Simulation summary

| Compound | Symmetry | System | Method | Remark | ΔE_sub [eV] |
|---|---|---|---|---|---|
| alpha-lead dioxide | Pbcn, no. 60 | Pb-site C, 1 in 8 | LAK | doubtful: it includes the strain energy of another functional's geometry | 3.65 |
| scandium indium gallium nitride (ScInGaN3) | P-3m1, no. 164 | Sc-site Pb, 1 in 8 | DFT-LDA | doubtful: it includes the strain energy of another functional's geometry | 7.20 |
| Ti2WCuAl8 intermetallic | Amm2, no. 38 | Al-site Ge (next to 6 Al, 2 Cu, 2 Ti and 2 W), 1 in 24 | DFT (PBEsol) | - | 0.31 |
| molybdenum gallium selenide (Mo3GaSe3) | P63/m, no. 176 | Ga-site Pb, 1 in 4 | r²SCAN+rVV10 | doubtful | -0.07 |